Computed values

* gas-phase reaction InMe2(OSiH3) → InMe(OSiH3) + Me: a collision-limit estimate on ωB97M(2)//PBE0-D3(BJ) (remark: not checked against measurements) log₁₀ of the upper-bound high-pressure-limit rate coefficient in s⁻¹ at 200 °C -11.2, log₁₀ of the upper-bound high-pressure-limit rate coefficient in s⁻¹ at 300 °C -6.1, log₁₀ of the upper-bound high-pressure-limit rate coefficient in s⁻¹ at 400 °C -2.5
* gas-phase reaction [BH2F]2 → 2 BH2F: a collision-limit estimate on ωB97M(2)//PBE0-D3(BJ) (remark: not checked against measurements; at the collision or kT/h limit) log₁₀ of the upper-bound high-pressure-limit rate coefficient in s⁻¹ at 400 °C 13.1
* gas-phase reaction Hf(SiMe3)(NMe2)3 → Hf(NMe2)3 + SiMe3: a collision-limit estimate on ωB97M(2)//PBE0-D3(BJ) (remark: not checked against measurements) log₁₀ of the upper-bound high-pressure-limit rate coefficient in s⁻¹ at 200 °C -12.3, log₁₀ of the upper-bound high-pressure-limit rate coefficient in s⁻¹ at 300 °C -6.7, log₁₀ of the upper-bound high-pressure-limit rate coefficient in s⁻¹ at 400 °C -2.8
* the gas-phase reaction IrCp(CO)(OH2) → IrCp(CO) + H2O: a collision-limit estimate on ωB97M(2)//PBE0-D3(BJ) (remark: not checked against measurements; a ground state's spin is unsure) log₁₀ of the upper-bound high-pressure-limit rate coefficient in s⁻¹ at 200 °C 7.5, log₁₀ of the upper-bound high-pressure-limit rate coefficient in s⁻¹ at 300 °C 9.3, log₁₀ of the upper-bound high-pressure-limit rate coefficient in s⁻¹ at 400 °C 10.5
* the gas-phase reaction TeH(NCO) → TeH + NCO: a collision-limit estimate on r2SCAN-D4//PBE0-D3(BJ) (remark: not checked against measurements; spin-orbit coupling is treated only roughly) log₁₀ of the upper-bound high-pressure-limit rate coefficient in s⁻¹ at 200 °C -8.3, log₁₀ of the upper-bound high-pressure-limit rate coefficient in s⁻¹ at 300 °C -4.0, log₁₀ of the upper-bound high-pressure-limit rate coefficient in s⁻¹ at 400 °C -0.9
* the gas-phase reaction CH3I → CH3 + I: a collision-limit estimate on r2SCAN-D4//PBE0-D3(BJ) (remark: not checked against measurements) log₁₀ of the upper-bound high-pressure-limit rate coefficient in s⁻¹ at 200 °C -7.4, log₁₀ of the upper-bound high-pressure-limit rate coefficient in s⁻¹ at 300 °C -3.2, log₁₀ of the upper-bound high-pressure-limit rate coefficient in s⁻¹ at 400 °C -0.3
* gas-phase reaction TiF(NMe2)3 → TiF(NMe2)2 + NMe2: a collision-limit estimate on CCSD(T)//PBE0-D3(BJ) (remark: not checked against measurements) log₁₀ of the upper-bound high-pressure-limit rate coefficient in s⁻¹ at 200 °C -17.5, log₁₀ of the upper-bound high-pressure-limit rate coefficient in s⁻¹ at 300 °C -10.9, log₁₀ of the upper-bound high-pressure-limit rate coefficient in s⁻¹ at 400 °C -6.3
* the gas-phase reaction SiH3(NMe2) → SiH2(NMe2) + H: a collision-limit estimate on ωB97M(2)//PBE0-D3(BJ) (remark: not checked against measurements) log₁₀ of the upper-bound high-pressure-limit rate coefficient in s⁻¹ at 200 °C -24.6, log₁₀ of the upper-bound high-pressure-limit rate coefficient in s⁻¹ at 300 °C -17.4, log₁₀ of the upper-bound high-pressure-limit rate coefficient in s⁻¹ at 400 °C -12.3
* gas-phase reaction La(SiMe3)Cl2 → LaCl2 + SiMe3: a collision-limit estimate on r2SCAN-D4//PBE0-D3(BJ) (remark: not checked against measurements) log₁₀ of the upper-bound high-pressure-limit rate coefficient in s⁻¹ at 200 °C -4.6, log₁₀ of the upper-bound high-pressure-limit rate coefficient in s⁻¹ at 300 °C -0.5, log₁₀ of the upper-bound high-pressure-limit rate coefficient in s⁻¹ at 400 °C 2.4
* gas-phase reaction LaF2 → LaF + F: a collision-limit estimate on ωB97M-V//PBE0-D3(BJ) (remark: not checked against measurements; spin-contaminated) log₁₀ of the upper-bound high-pressure-limit rate coefficient in s⁻¹ at 200 °C -55.8, log₁₀ of the upper-bound high-pressure-limit rate coefficient in s⁻¹ at 300 °C -43.4, log₁₀ of the upper-bound high-pressure-limit rate coefficient in s⁻¹ at 400 °C -34.7
* gas-phase reaction Sc(OtBu)3 → Sc(OtBu)2 + OtBu: a collision-limit estimate on CCSD(T)//PBE0-D3(BJ) (remark: not checked against measurements) log₁₀ of the upper-bound high-pressure-limit rate coefficient in s⁻¹ at 200 °C -36.4, log₁₀ of the upper-bound high-pressure-limit rate coefficient in s⁻¹ at 300 °C -26.7, log₁₀ of the upper-bound high-pressure-limit rate coefficient in s⁻¹ at 400 °C -19.9
* gas-phase reaction NiI → Ni + I: a collision-limit estimate on PBE0-D3(BJ) (remark: not checked against measurements; spin-orbit coupling is treated only roughly; a ground state's spin is unsure) log₁₀ of the upper-bound high-pressure-limit rate coefficient in s⁻¹ at 200 °C -15.1, log₁₀ of the upper-bound high-pressure-limit rate coefficient in s⁻¹ at 300 °C -9.9, log₁₀ of the upper-bound high-pressure-limit rate coefficient in s⁻¹ at 400 °C -6.3
* gas-phase reaction ZnMe(StBu) → ZnMe + StBu: a collision-limit estimate on PBE0-D3(BJ) (remark: not checked against measurements) log₁₀ of the upper-bound high-pressure-limit rate coefficient in s⁻¹ at 200 °C -18.5, log₁₀ of the upper-bound high-pressure-limit rate coefficient in s⁻¹ at 300 °C -12.1, log₁₀ of the upper-bound high-pressure-limit rate coefficient in s⁻¹ at 400 °C -7.6
* the gas-phase reaction Ru(C6H6)(C4H6) → Ru(C6H6) + butadiene, C4H6: butadiene: a collision-limit estimate on ωB97M-V//PBE0-D3(BJ) (remark: not checked against measurements; unsure, as CCSD(T) disagrees) log₁₀ of the upper-bound high-pressure-limit rate coefficient in s⁻¹ at 200 °C -16.4, log₁₀ of the upper-bound high-pressure-limit rate coefficient in s⁻¹ at 300 °C -10.0, log₁₀ of the upper-bound high-pressure-limit rate coefficient in s⁻¹ at 400 °C -5.6
* the gas-phase reaction Si(SiH3)F3 → Si(SiH3)F2 + F: a collision-limit estimate on PBE0-D3(BJ) (remark: not checked against measurements) log₁₀ of the upper-bound high-pressure-limit rate coefficient in s⁻¹ at 200 °C -52.2, log₁₀ of the upper-bound high-pressure-limit rate coefficient in s⁻¹ at 300 °C -39.9, log₁₀ of the upper-bound high-pressure-limit rate coefficient in s⁻¹ at 400 °C -31.3
* the gas-phase reaction SiF3(NHEt) → SiF3 + NHEt: a collision-limit estimate on ωB97M(2)//PBE0-D3(BJ) (remark: not checked against measurements) log₁₀ of the upper-bound high-pressure-limit rate coefficient in s⁻¹ at 200 °C -33.1, log₁₀ of the upper-bound high-pressure-limit rate coefficient in s⁻¹ at 300 °C -24.0, log₁₀ of the upper-bound high-pressure-limit rate coefficient in s⁻¹ at 400 °C -17.6
* gas-phase reaction Ca(thd)2 → Ca(thd) + thd, thd: 2,2,6,6-tetramethyl-3,5-heptanedionato: a collision-limit estimate on PBE0-D3(BJ) (remark: not checked against measurements) log₁₀ of the upper-bound high-pressure-limit rate coefficient in s⁻¹ at 200 °C -34.7, log₁₀ of the upper-bound high-pressure-limit rate coefficient in s⁻¹ at 300 °C -24.8, log₁₀ of the upper-bound high-pressure-limit rate coefficient in s⁻¹ at 400 °C -17.8
* gas-phase reaction HfMeCl3 → HfCl3 + Me: a collision-limit estimate on ωB97M(2)//PBE0-D3(BJ) (remark: not checked against measurements) log₁₀ of the upper-bound high-pressure-limit rate coefficient in s⁻¹ at 200 °C -18.3, log₁₀ of the upper-bound high-pressure-limit rate coefficient in s⁻¹ at 300 °C -12.1, log₁₀ of the upper-bound high-pressure-limit rate coefficient in s⁻¹ at 400 °C -7.7
* gas-phase reaction Ag(OMe) → Ag + OMe: a collision-limit estimate on r2SCAN-D4//PBE0-D3(BJ) (remark: not checked against measurements) log₁₀ of the upper-bound high-pressure-limit rate coefficient in s⁻¹ at 200 °C -2.1, log₁₀ of the upper-bound high-pressure-limit rate coefficient in s⁻¹ at 300 °C 1.0, log₁₀ of the upper-bound high-pressure-limit rate coefficient in s⁻¹ at 400 °C 3.2
* gas-phase reaction Ru(thd)2(CO)2 → Ru(thd)2(CO) + CO, thd: 2,2,6,6-tetramethyl-3,5-heptanedionato: a collision-limit estimate on r2SCAN-D4//PBE0-D3(BJ) (remark: not checked against measurements) log₁₀ of the upper-bound high-pressure-limit rate coefficient in s⁻¹ at 200 °C -4.4, log₁₀ of the upper-bound high-pressure-limit rate coefficient in s⁻¹ at 300 °C -0.5, log₁₀ of the upper-bound high-pressure-limit rate coefficient in s⁻¹ at 400 °C 2.2
* gas-phase reaction MoCl4(NMe2) → MoCl3(NMe2) + Cl: a collision-limit estimate on ωB97M(2)//PBE0-D3(BJ) (remark: not checked against measurements) log₁₀ of the upper-bound high-pressure-limit rate coefficient in s⁻¹ at 200 °C -9.1, log₁₀ of the upper-bound high-pressure-limit rate coefficient in s⁻¹ at 300 °C -4.6, log₁₀ of the upper-bound high-pressure-limit rate coefficient in s⁻¹ at 400 °C -1.5
* gas-phase reaction ZnMe2(NH2Me) → ZnMe2 + MeNH2: a collision-limit estimate on PBE0-D3(BJ) (remark: not checked against measurements; at the collision or kT/h limit) log₁₀ of the upper-bound high-pressure-limit rate coefficient in s⁻¹ at 200 °C 13.0
* gas-phase reaction ZrCl4(NMe3) → ZrCl4 + NMe3: a collision-limit estimate on CCSD(T)//PBE0-D3(BJ) (remark: not checked against measurements) log₁₀ of the upper-bound high-pressure-limit rate coefficient in s⁻¹ at 200 °C 6.9, log₁₀ of the upper-bound high-pressure-limit rate coefficient in s⁻¹ at 300 °C 8.9, log₁₀ of the upper-bound high-pressure-limit rate coefficient in s⁻¹ at 400 °C 10.3
* the gas-phase reaction AsH2Ph → AsH2 + Ph: a collision-limit estimate on CCSD(T)//PBE0-D3(BJ) (remark: not checked against measurements) log₁₀ of the upper-bound high-pressure-limit rate coefficient in s⁻¹ at 200 °C -15.4, log₁₀ of the upper-bound high-pressure-limit rate coefficient in s⁻¹ at 300 °C -9.6, log₁₀ of the upper-bound high-pressure-limit rate coefficient in s⁻¹ at 400 °C -5.5